{"compound": "Ni2Sb2Sr", "space_group": "I4/mmm, No. 139", "system": "(1 1 6) surface, without spin polarization", "method": "r²SCAN", "surface energy σ [J/m2]": 0.66}
{"compound": "CaBi2O4", "space_group": "C2/m", "system": "(001) surface", "method": "r2SCAN+rVV10", "ionization potential (IP) [eV]": 5.82}
{"compound": "CrMgO8P2Sr", "space_group": "P-1, No. 2", "method": "HSE06", "calculated lowest direct bandgap [eV]": 4.32}
{"compound": "monocalcium aluminate", "space_group": "P2_1/m, No. 11", "method": "Boltzmann equation in r2SCAN", "Wigner coherence term as a fraction of the total lattice thermal conductivity at 300 K (r2SCAN, Boltzmann transport) [%]": 3.25, "ratio of maximum to minimum directional lattice thermal conductivity at 300 K from the Boltzmann transport equation with the r2SCAN functional": 1.78, "lowest principal lattice thermal conductivity at 300 K from the phonon Boltzmann equation with r2SCAN force constants [W m-1 K-1]": 12.15, "mean fractional phonon linewidth ⟨Γ/ω⟩ at T = 300 K from r²SCAN [%]": 1.1, "average lattice thermal conductivity at 300 K from the Boltzmann transport equation with r2SCAN [W m-1 K-1]": 16.68}
{"compound": "N2ScZr2", "space_group": "Immm, No. 71", "method": "r²SCAN", "mass density [g/cm^3]": 5.84, "E_hull (compound itself excluded from the hull) [meV/atom]": 106, "cohesive energy per atom [eV atom⁻¹]": 6.59, "electronic density of states at the Fermi level N(EF) [per eV per atom]": 0.57}
{"compound": "gray arsenic", "system": "gap: HSE06", "method": "Meep, on r2SCAN+D4", "mask's best-focus shift between two pitches [nm]": 14.2, "dense L/S contrast of the mask [%]": 91.4}
{"compound": "HfTa2Se6", "space_group": "C2/m", "method": "r²SCAN", "volume [Å³ per atom]": 24.2}
{"compound": "InAlS3", "space_group": "P61", "method": "r2SCAN+rVV10", "net spin moment [μB/atom]": 0.00}
{"compound": "arsenic pentasulfide", "space_group": "P2_1/c, No. 14", "system": "(0 1 0) surface", "method": "r2SCAN+rVV10", "surface energy σ [J/m2]": 0.16}
{"compound": "B1 zinc selenide", "method": "r²SCAN", "mass density [g/cm^3]": 6.38, "E_hull (compound itself excluded from the hull) [meV/atom]": 319, "cohesive energy per atom [eV atom⁻¹]": 2.53, "electronic density of states at the Fermi level N(EF) [per eV per atom]": 0.23, "lab value": "ZnSe (F-43m): cohesive energy = 2.58 eV per atom (heats of formation); ZnSe (cubic, F-43m): density = 5.264 g/cm³ (single crystal, 300 K)"}
{"compound": "HfO6V2", "space_group": "Pbcn, No. 60", "method": "r2SCAN+U", "mass density [g/cm^3]": 6.81, "E_hull (compound itself excluded from the hull) [meV/atom]": 18}
{"compound": "Mg4Se3S", "space_group": "Pmm2", "method": "r2SCAN+rVV10", "bulk modulus K [GPa]": 53}